Calculated properties

According to r²SCAN, ordered Zn$_{0.75}$Hg$_{0.25}$S [No. 186] has a volumetric mass density of 5.184 g/cm³, a mean nearest-neighbour distance of 2.364 Å, an a-axis length of 7.782 Å, a c-axis length of 6.412 Å, a mean separation ⟨d⟩ between zinc and its 4 closest neighbors of 2.343 Å and a mean separation ⟨d⟩ between mercury and its 4 closest neighbors of 2.545 Å.